formula	symmetry	case	functional	remark	result
tetragonal PbZr0.5Ti0.5O3(001) thin film (space group P4mm) with nickel (001) top and bottom electrodes shorted together	-	16 cation planes thick, ending in (Zr,Ti)O2 below and PbO above, ordered alloy, fcc Ni strained to fit the film, single domain, polarized toward the top interface, planes counted from the interface that the polarization points away from	r2SCAN+rVV10	not checked against measurements	out-of-plane polar cation-anion offset in cation plane 1 0.34 Å; out-of-plane polar cation-anion offset in cation plane 2 0.43 Å; out-of-plane polar cation-anion offset in cation plane 3 0.35 Å; out-of-plane polar cation-anion offset in cation plane 4 0.46 Å; out-of-plane polar cation-anion offset in cation plane 5 0.35 Å; out-of-plane polar cation-anion offset in cation plane 6 0.47 Å
interstitial H in amorphous In-Ga-Zn oxide (In:Ga:Zn = 2:3:1)	-	174-atom sample no. 6	HISS + transition-state theory with r2SCAN prefactors	a learned potential made the glass; the activation energy is too high, to judge by measurements	log10 of the diffusivity's Arrhenius prefactor in cm²/s (charge +1, 100 to 400 °C) -1.9
exchange reaction RuF5(g) + Al(CH3)2Cl(g) → RuClF4(g) + Al(CH3)2F(g)	-	-	PW6B95-D3(BJ)//ωB97X-D3(BJ)	not checked against measurements	reaction enthalpy at 298 K -90.1 kJ/mol
In at the Mo(110)/TiN(001) coincidence interface	-	one solute atom per 0.84 nm², matched at 12:10 surface cells, rotated by 26.2°, TiN strained by -1.9% and -4.1%	r²SCAN	not checked against measurements; an idealized interface, with no sites tried inside the TiN; the fracture surfaces are metastable	free-surface segregation energy from a substitutional site in bulk Mo (negative if bound) (solute on the Mo fracture surface) -2.57 eV
(111) surface of TiN with every site of the next N layer taken by NH	-	band of the antisymmetric Ti-N stretch of N bonded to Mo and three Ti (mixed with the antisymmetric Ti-N stretch of NH bonded to three Ti; Mo-Cl stretch of Cl bonded to Mo; one mode per cell) at the reacting site after the step N-H* + MoO2Cl2 → N-MoO2Cl* + HCl, 0.9 nm² cell	GGA-PBEsol	an idealized termination; the product may have lower forms	mean length of the stretching bonds 2.108 Å
CaF2(111) slab	-	ligand transfer F* + SiCl4 → Cl* + SiFCl3, which hands Cl to a top Ca atom (originally bonded to 7 F), 1.52 nm² cell	RPBE//r2SCAN+rVV10	r2SCAN+rVV10 missed its lab check on barriers	activation barrier (from the start of the path) 0.83 eV; reverse barrier (from the adsorbed products) 1.27 eV
cubic ordered Ga0.875Al0.125As	F-43m	interstitial Ar atom, an ordered alloy	HSE	a lower state may be missing; this method missed its lab check	only stable charge 0.00 e
decomposition of adsorbed IrO(hfac) to adsorbed IrO and adsorbed hfac on Ir(100)	-	hfac: hexafluoroacetylacetonate	rev-vdW-DF2	this method puts whole depositions too far uphill	reaction energy (each species adsorbed separately) -1.10 eV